{"formula": "O3 Sc2(100) surface", "sg": "C2/m", "case": "16.9 Å film", "xc": "DFT (PBEsol)", "ionization energy [eV]": 6.57}
{"formula": "α-Si3N4", "xc": "SCAN", "remark": "doubtful: it includes the strain energy of another functional's geometry", "formation energy [eV per atom]": -1.34, "measured": "formation enthalpy -828.9 kJ/mol (α)"}
{"formula": "β-InSe", "case": "Pb_In, 6.25% Pb", "xc": "r2SCAN+rVV10", "remark": "doubtful: the moment doesn't fit the electron count, so bands are partly filled on this k-mesh", "net spin moment of the cell [μB]": 0.564, "largest spin moment on one atom [μB]": 0.065}
{"formula": "S8 Sn3 Zr1", "sg": "C2/m", "case": "neutral V_S (site 1 of 4), 24-atom cell, from the pure elements", "xc": "DFT-LDA", "formation energy [eV]": 1.95}
{"formula": "Cd2 Mg1 S4 Zn1", "sg": "P3m1", "case": "neutral V_S (next to 1 Cd and 3 Zn), 32-atom cell", "xc": "DFT (PBEsol)", "mean outward shift of the defect site's first shell of neighbours [Å]": -0.069, "largest shift of a host atom [Å]": 0.833}
{"formula": "MgZn4O5", "sg": "I-4", "xc": "rigid-ion Morse (force field)", "elastic constant C44 [GPa]": 66.46}
{"formula": "Li2 Nb1 O6 Ta1", "sg": "R3", "case": "neutral F_i, 40-atom cell, from the pure elements", "xc": "DFT (PBEsol)", "remark": "doubtful: it includes the strain energy of another functional's geometry", "formation energy [eV]": 0.70}
{"formula": "rock-salt YP", "sg": "Fm-3m", "case": "Zr substituting for Y, 25% Zr", "xc": "SCAN", "density of states within about 0.4 eV of the Fermi level [states/eV per atom]": 0.193}